Computed values

[SevenNet-l3i5 (machine-learned potential)] orthorhombic Ni4AuCuSn2 (Amm2, No. 38) (remark: without LO-TO splitting): highest Γ-point phonon frequency = 220 1/cm
[LDA] tetragonal RbAgSe (P4/nmm, No. 129) (remark: without LO-TO splitting): highest Γ-point phonon frequency = 146 1/cm
[r²SCAN] monoclinic TaNb3As2P2 (Cm, No. 8), biaxially strained by -3.6% in the (001) plane, cell otherwise fixed (remark: without LO-TO splitting): highest Γ-point phonon frequency = 433 1/cm
[PBEsol] MgZn2O3 (I-4m2), at 6 GPa (remark: without LO-TO splitting): highest Γ-point phonon frequency = 606 1/cm
[r²SCAN] monoclinic CuAgGa2Br8 (C2, No. 5) (remark: without LO-TO splitting): highest Γ-point phonon frequency = 276 1/cm
[rVV10] As2S2Te (R3m), on the lattice of Sb2S2Te (remark: without LO-TO splitting): highest Γ-point phonon frequency = 222 1/cm
[PET-OMat-S+D3(BJ) (machine-learned potential)] rhombohedral HgZn2S3 (R3m, No. 160) (remark: without LO-TO splitting): highest Γ-point phonon frequency = 338 1/cm
[PET-OMat-S (machine-learned potential)] tetragonal TaV2C3 (P4/nmm, No. 129) (remark: without LO-TO splitting): highest Γ-point phonon frequency = 710 1/cm
[PET-MAD-S 1.6 (machine-learned potential)] tetragonal Au2AlBSe4 (I-4, No. 82) (remark: without LO-TO splitting): highest Γ-point phonon frequency = 526 1/cm
[PBEsol] TiPd2 (I4/mmm), +3% uniaxial strain along [100], other dimensions held (remark: without LO-TO splitting): highest Γ-point phonon frequency = 204 1/cm
[r²SCAN] SrPb2Br5Cl (Cm) (remark: without LO-TO splitting): highest Γ-point phonon frequency = 185 1/cm
[MACE-MPA-0 (machine-learned potential)] Cs2SiCl6 (Fm-3m) (remark: without LO-TO splitting): highest Γ-point phonon frequency = 389 1/cm
[PET-OMat-S+D3(BJ) (machine-learned potential)] K2TlVSe4 (I-42m), -2% uniaxial strain along [001] (remark: without LO-TO splitting): highest Γ-point phonon frequency = 371 1/cm
[r²SCAN] Mg2SO (Cmmm), +3.6% shear strain between [010] and [100] (remark: without LO-TO splitting): highest Γ-point phonon frequency = 549 1/cm
[r2SCAN+D3(BJ)] rhombohedral MgGa2SiO6 (R3, No. 146) (remark: without LO-TO splitting): highest Γ-point phonon frequency = 750 1/cm
[HSE06] monoclinic Pt5Sn (C2/m, No. 12) (remark: without LO-TO splitting): highest Γ-point phonon frequency = 188 1/cm